DFT results

formula & system & method & remark & harmonic wavenumber [cm-1] \\
\hline
α-cristobalite SiO2(101) with 4.9 single silanols per nm² & band of the O-H stretch of OH bonded to Hf and Si (one mode per cell) at the reacting site after the step O-Hf(OMe)3* + H2O → O-Hf(OH)(OMe)2* + MeOH (earlier: Hf(OMe)4 monomer binds at O-H and loses OMe as MeOH), 1.6 nm² cell & rev-vdW-DF2 & such values missed their lab check in r2SCAN+rVV10; the product may have lower forms & 3575 \\